First-principles data

BiHf<sub>2</sub>InPd<sub>2</sub> (space group #122) by DFT-r2SCAN -> effective mass of electrons 0.53 m0
SrCrPa2O8 (space group Cmmm) by DFT-HSE06 -> calculated band-gap energy 2.32 eV
C8H8O5 (space group P-1) by r²SCAN+rVV10 -> effective mass of holes in a direction inclined at 17° to [1−1−1] 14 m0, effective mass of holes in a direction inclined at 15° to [11−1] 27 m0, effective mass of holes in a direction inclined at 14° to [111] 37 m0
Hf<sub>3</sub>Mn<sub>2</sub>Ru (space group #65) by DFT-r2SCAN -> calculated band-gap energy 0.00 eV
C<sub>6</sub>H<sub>10</sub>N<sub>18</sub>O<sub>4</sub> (space group #14) by r²SCAN+rVV10 -> effective mass of electrons 18.00 m0
As<sub>2</sub>Ni<sub>5</sub>Sn (space group #71) by DFT-r2SCAN -> bulk elastic modulus 162 GPa
Sr3Ag4Ga4 (space group Immm) by DFT-r2SCAN -> Ag 4d electron count per atom (filled states) 9.8, barycentre of the filled part of the Ag 4d band referenced to the Fermi energy -5.16 eV, Ga 4s electron count per atom (filled states) 1.5, barycentre of the filled part of the Ga 4s band referenced to the Fermi energy -6.24 eV, Ga 4p electron count per atom (filled states) 2.8, barycentre of the filled part of the Ga 4p band referenced to the Fermi energy -2.01 eV
In<sub>2</sub>Ir<sub>2</sub>RhY<sub>3</sub>Zn (space group #38) by DFT-r2SCAN -> total DOS at the Fermi energy calculated with SOC 0.66 per eV per atom
AgRuSc<sub>2</sub> (space group #123) by DFT-r2SCAN -> bulk elastic modulus 107 GPa
I<sub>8</sub>Mg<sub>3</sub>V (space group #166) by r²SCAN+U+rVV10 -> electron mass m* in the basal (ab) plane 1.8 m0, m<sub>e</sub>* along c 2.3 m0
Br<sub>8</sub>Co<sub>2</sub>CsK (space group #2) by r²SCAN+U+rVV10 -> hole effective mass m<sub>h</sub>* at 11° from [001] 2.9 m0, hole effective mass m<sub>h</sub>* at 10° from [010] 7.6 m0, hole effective mass at 10° from the normal to the bc plane 9.0 m0
BaCd<sub>2</sub>Mg<sub>6</sub> (space group #123) by DFT-r2SCAN -> formation energy from the elements -0.14 eV/atom
AsLaSeZn (space group #166) by r²SCAN with spin–orbit coupling -> spin-orbit-induced spin splitting in the valence band 0.00 meV, linear spin-splitting coefficient for holes 0.00 eV Å, spin splitting of the conduction band 0.00 meV, spin-splitting strength α in the conduction band 0.00 eV Å
CoPd2F9 (space group C2) by r²SCAN+U -> D<sub>calc</sub> 4.90 g/cm3
Pt5Sn (space group C2/m) by DFT-r2SCAN -> unscreened plasma frequency 3.98 eV, root mean square (RMS) electron velocity on the Fermi surface 3.38 ×10⁵ m/s, λ × ρ<sub>0</sub> 12.5 ×10⁻¹⁶ Ω m², min. plasma freq. 3.77 eV, highest plasma frequency ω<sub>p</sub> in any direction 4.24 eV, resistivity scaling figure of merit ρλ for the best axis 11.7 ×10⁻¹⁶ Ω m²
La<sub>3</sub>Te<sub>6</sub>Y (space group #14) by r²SCAN+rVV10 -> hole effective mass at 13 degrees from the direction perpendicular to the ab plane 0.23 m0, hole effective mass at 13° from the a axis 0.97 m0, hole effective mass along b 1.4 m0